rev-vdW-DF2 gives solid BiNi(thd)2(hfac)3 (ordered representation of a disordered molecular crystal, in space group P21/c, primitive cell containing 4 formula units) a mean Ni-O bond length of 2.016 Å, a mean Bi-O bond length of 2.445 Å, a shortest intermolecular F-H contact of 2.32 Å, a shortest intermolecular C-H contact of 2.66 Å, a shortest intermolecular H-H contact of 2.13 Å and a shortest intermolecular Bi-C contact of 4.12 Å.